Calculations on δ-AuSn (P63/mmc) with GGA-PBEsol yield a frequency of the lowest Γ-point optical mode (negative values denote imaginary frequencies) of 53.38 cm^-1, a phonon-limited basal-plane resistivity at 300 K of 9.801 μΩ·cm, a phonon resistivity ρph parallel to c at T = 300 K of 13.67 μΩ·cm, an electron-phonon coupling strength λ of 0.485 and an electronic MFP λe (T = 300 K) of 10.58 nm. Measurements on it find a resistivity of 11.1 μΩ cm (298 K).